With DD-RSH-CAM, we obtain for lithium in an interstitial position in ZrO2 (zirconium(IV) oxide) (P42/nmc) (remark: a lower state may be missing; this method missed its lab check) a transition level ε(+/0) measured from the VBM of 6.28 eV and a transition level ε(+/0) measured down from the CBM of 0.38 eV. With HSE06 on r2SCAN geometries, we obtain for an O atom (bonded to 3 In; 2.81 Å from the defect) at an O vacancy holding two H (charge 0; as two H on metals; the missing O was bonded to 1 In, 2 Ga and 1 Zn; nearest metals Ga at 1.8 Å, Ga at 2.1 Å, In at 2.1 Å, Zn at 2.6 Å and Zn at 3.6 Å) in amorphous 1:2:1 indium-gallium-zinc oxide (remark: such values missed their lab check; a learned potential made the glass) a C_Q (e²qQ/h) of ¹⁷O of 6.18 MHz. Calculations on the etch step (*O)SiF3 + PF5(g) → *OPF4 + SiF4(g) (PF5 breaking the last Si-O back bond; once the site has reacted with 2 HF) on amorphous SiO2 with 4.1 OH per nm² (at the Si that starts bonded to F at 1.56, F at 1.57, F at 1.57 and O at 1.60 Å, whose 1.60 Å bond breaks, 1.45 nm² cell) with transition-state theory on HSE06-D3(BJ)//r2SCAN+rVV10 with a ωB97M-V cluster correction (remark: r2SCAN+rVV10 missed its lab check on barriers; one patch of a glass that a learned potential made; one site of one small amorphous model; the surface is metastable, as it has a lower form) yield a decadic logarithm of the barrier-crossing frequency per vacant site in s⁻¹ from the gas at 1 Torr and 25 °C of -16.8, a decadic logarithm of the barrier-crossing frequency per vacant site in s⁻¹ from the gas at 1 Torr and 250 °C of -9.8, a decadic logarithm of the barrier-crossing frequency per vacant site in s⁻¹ from the gas at 1 Torr and 600 °C of -6.0, a log10 of the rate constant in s⁻¹ for passage from the adsorbed state through the TS at 25 °C of -10.4, a log10 of the rate constant in s⁻¹ for passage from the adsorbed state through the TS at 250 °C of -1.3 and a log10 of the rate constant in s⁻¹ for passage from the adsorbed state through the TS at 600 °C of 3.5. Calculations on manganese incorporated on the silicon sublattice in beta-trisilicon tetranitride with DD-RSH-CAM (remark: this method missed its lab check on levels) yield a no-phonon line energy for electron trapping by the defect in charge state -1 of 3.86 eV, a reorganization energy for electron capture by the q = -1 defect of 0.90 eV, an average phonon energy for electron capture in charge state -1 of 111 meV, a Huang–Rhys factor (lower bound) for electron capture in the -1 charge state of 8.1, a classical electron capture barrier for charge state -1 of 2.45 eV and a peak emission energy Eem for electron capture at charge -1 (if radiative) of 2.96 eV.